crystal, case, method, remark, quadrupole coupling C_Q of ⁶⁷Zn [MHz]
a-InGaZnO4, "Zn atom (bonded to 5 O; to 4 O without the defect; 2.69 Å from the defect) at interstitial H (charge -1; as a hydroxyl; nearest metals Zn at 2.3 Å, Ga at 2.4 Å, Zn at 2.6 Å, Ga at 2.7 Å and Zn at 2.7 Å)", HSE06 on r2SCAN geometries, "such values missed their lab check; a learned potential made the glass; the structure isn't a minimum in HSE06; it may ionize in a larger cell; metals trap two of the electrons, and in HSE06 such forms are almost never as stable as charge +1; includes a lasting rearrangement of the glass; the sign means little, as η is near 1", -16.5